Task: estimate the DFT (r2SCAN) result for the (11-20) face of Sc2SbTe in P6_3/mmc, hexagonal (4.1 Å slab).
Answer: surface energy per unit area 0.64 J m⁻²